{"formula": "NbTi2O6", "sg": "No. 141", "xc": "DFT (r2SCAN)", "D_calc [g/cm³]": 4.37, "signed distance to the hull of all other phases (positive above) [meV per atom]": 19, "cohesion energy [eV/atom]": 6.78, "N(EF) [per eV per atom]": 0.29}
{"formula": "GaAgK2H6", "sg": "No. 225", "xc": "r2SCAN+rVV10", "D_calc [g/cm³]": 3.69, "signed distance to the hull of all other phases (positive above) [meV per atom]": 105, "cohesion energy [eV/atom]": 2.32, "N(EF) [per eV per atom]": 0.08}
{"formula": "Ga2Te5", "sg": "P4/nnc", "measured": "Ga2Te5 (tetragonal, I4/m): density 5.85 g/cm³ (single crystal, directly measured density)", "xc": "r2SCAN+rVV10", "D_calc [g/cm³]": 5.80, "signed distance to the hull of all other phases (positive above) [meV per atom]": 25, "cohesion energy [eV/atom]": 2.92}
{"formula": "Suzuki-type MgNa6Cl8", "xc": "DFT (r2SCAN)", "D_calc [g/cm³]": 2.13, "signed distance to the hull of all other phases (positive above) [meV per atom]": -5, "cohesion energy [eV/atom]": 3.35}
{"formula": "Ta7AlN8", "sg": "No. 225", "xc": "DFT (r2SCAN)", "D_calc [g/cm³]": 14.07, "signed distance to the hull of all other phases (positive above) [meV per atom]": 373, "cohesion energy [eV/atom]": 7.12, "N(EF) [per eV per atom]": 0.42}
{"formula": "Sc2CF2", "sg": "No. 164", "xc": "DFT (r2SCAN)", "D_calc [g/cm³]": 3.70, "signed distance to the hull of all other phases (positive above) [meV per atom]": -63, "cohesion energy [eV/atom]": 6.18}
{"formula": "TaTi2MgLiC2O3", "sg": "No. 160", "xc": "DFT (r2SCAN)", "D_calc [g/cm³]": 6.32, "signed distance to the hull of all other phases (positive above) [meV per atom]": 53, "cohesion energy [eV/atom]": 6.49, "N(EF) [per eV per atom]": 0.15}
{"formula": "Li11O6", "sg": "P63/mmc", "xc": "DFT (r2SCAN)", "D_calc [g/cm³]": 2.08, "signed distance to the hull of all other phases (positive above) [meV per atom]": 48, "cohesion energy [eV/atom]": 3.90}
{"formula": "VAgS2", "sg": "No. 8", "xc": "r2SCAN+rVV10", "D_calc [g/cm³]": 5.12, "cohesion energy [eV/atom]": 4.37}
{"formula": "CuCrS2", "sg": "P3m1", "xc": "r2SCAN+rVV10", "D_calc [g/cm³]": 4.61, "cohesion energy [eV/atom]": 4.26}
{"formula": "ThTe", "sg": "No. 225", "measured": "ThTe (CsCl type, Pm-3m): density 10.63 g/cm³ (X-ray density)", "xc": "r2SCAN+rVV10", "D_calc [g/cm³]": 9.58, "signed distance to the hull of all other phases (positive above) [meV per atom]": 99, "cohesion energy [eV/atom]": 5.61, "N(EF) [per eV per atom]": 0.79}
{"formula": "TlAu2Sb", "sg": "No. 187", "xc": "DFT (r2SCAN)", "D_calc [g/cm³]": 12.47, "signed distance to the hull of all other phases (positive above) [meV per atom]": 65, "cohesion energy [eV/atom]": 2.90, "N(EF) [per eV per atom]": 0.36}
{"formula": "Mg2SnAs2Se", "sg": "I-4m2", "xc": "DFT (r2SCAN)", "D_calc [g/cm³]": 4.04, "signed distance to the hull of all other phases (positive above) [meV per atom]": 18, "cohesion energy [eV/atom]": 3.24}
{"formula": "MgLi4Te3", "sg": "No. 166", "xc": "r2SCAN+rVV10", "D_calc [g/cm³]": 3.88, "signed distance to the hull of all other phases (positive above) [meV per atom]": 27, "cohesion energy [eV/atom]": 3.09}
{"formula": "LuS2", "sg": "Immm", "xc": "DFT (r2SCAN)", "D_calc [g/cm³]": 6.21, "cohesion energy [eV/atom]": 5.28}
{"formula": "YCa3O4", "sg": "No. 139", "xc": "DFT (PBEsol)", "D_calc [g/cm³]": 4.23, "signed distance to the hull of all other phases (positive above) [meV per atom]": 35, "N(EF) [per eV per atom]": 0.18}
{"formula": "Os3CaB2", "sg": "No. 191", "xc": "DFT (r2SCAN)", "D_calc [g/cm³]": 13.15, "signed distance to the hull of all other phases (positive above) [meV per atom]": 148, "cohesion energy [eV/atom]": 6.62, "N(EF) [per eV per atom]": 0.78}
{"formula": "WSrO4", "sg": "No. 141", "measured": "WSrO4 (tetragonal, I41/a): density 6.372 g/cm³ (X-ray)", "xc": "r2SCAN+rVV10", "D_calc [g/cm³]": 5.56, "signed distance to the hull of all other phases (positive above) [meV per atom]": 67, "cohesion energy [eV/atom]": 6.45}
{"formula": "TlBa3Cu8Te2Se6", "sg": "P4/mmm", "xc": "DFT (r2SCAN)", "D_calc [g/cm³]": 6.81, "signed distance to the hull of all other phases (positive above) [meV per atom]": 55, "cohesion energy [eV/atom]": 3.74, "N(EF) [per eV per atom]": 0.54}
{"formula": "Ca3ScGe4", "sg": "Pmm2", "xc": "DFT (r2SCAN)", "D_calc [g/cm³]": 4.11, "signed distance to the hull of all other phases (positive above) [meV per atom]": 70, "cohesion energy [eV/atom]": 3.95, "N(EF) [per eV per atom]": 0.44}
{"formula": "AlInMgS4", "sg": "No. 10", "xc": "r2SCAN+rVV10", "D_calc [g/cm³]": 3.16, "signed distance to the hull of all other phases (positive above) [meV per atom]": 42, "cohesion energy [eV/atom]": 4.12}
{"formula": "Bi4Po2S", "sg": "No. 166", "xc": "optB86b-vdW", "D_calc [g/cm³]": 9.10, "signed distance to the hull of all other phases (positive above) [meV per atom]": 7, "N(EF) [per eV per atom]": 0.02}
{"formula": "ZnCdMgAs2", "sg": "No. 142", "xc": "DFT (r2SCAN)", "D_calc [g/cm³]": 5.06, "signed distance to the hull of all other phases (positive above) [meV per atom]": 19, "cohesion energy [eV/atom]": 2.39}
{"formula": "BeZnS2", "sg": "No. 115", "xc": "DFT (r2SCAN)", "D_calc [g/cm³]": 3.40, "signed distance to the hull of all other phases (positive above) [meV per atom]": 32, "cohesion energy [eV/atom]": 3.86}
{"formula": "Co2AlGe2", "sg": "P-3m1", "xc": "r2SCAN+rVV10", "D_calc [g/cm³]": 7.39, "signed distance to the hull of all other phases (positive above) [meV per atom]": 49, "cohesion energy [eV/atom]": 4.59, "N(EF) [per eV per atom]": 0.30}
{"formula": "ZrCuAl4", "sg": "I4/mmm", "xc": "DFT (r2SCAN)", "D_calc [g/cm³]": 4.64, "signed distance to the hull of all other phases (positive above) [meV per atom]": 19, "cohesion energy [eV/atom]": 4.41, "N(EF) [per eV per atom]": 0.29}
{"formula": "spinel Rh2MgO4", "sg": "No. 227", "xc": "DFT (r2SCAN)", "D_calc [g/cm³]": 6.26, "signed distance to the hull of all other phases (positive above) [meV per atom]": -8, "cohesion energy [eV/atom]": 4.92}
{"formula": "PtNaSeS", "sg": "No. 12", "xc": "r2SCAN+rVV10", "D_calc [g/cm³]": 7.04, "signed distance to the hull of all other phases (positive above) [meV per atom]": 75, "cohesion energy [eV/atom]": 3.98, "N(EF) [per eV per atom]": 0.01}
{"formula": "PtPdNd2O5", "sg": "No. 33", "xc": "DFT (r2SCAN)", "D_calc [g/cm³]": 8.20, "signed distance to the hull of all other phases (positive above) [meV per atom]": 130}
{"formula": "Ru3Ta4", "sg": "No. 166", "xc": "DFT (PBEsol)", "D_calc [g/cm³]": 15.39, "signed distance to the hull of all other phases (positive above) [meV per atom]": 99, "N(EF) [per eV per atom]": 0.65}
{"formula": "Pd3Na2B", "sg": "No. 191", "xc": "DFT (LDA)", "D_calc [g/cm³]": 6.29, "signed distance to the hull of all other phases (positive above) [meV per atom]": 76, "N(EF) [per eV per atom]": 0.27}
{"formula": "NiAs-type MgPo", "sg": "P63/mmc", "measured": "density 6.7 g/cm³ (NiAs type, calculated from lattice parameters)", "xc": "r2SCAN+rVV10", "D_calc [g/cm³]": 6.80, "signed distance to the hull of all other phases (positive above) [meV per atom]": 16}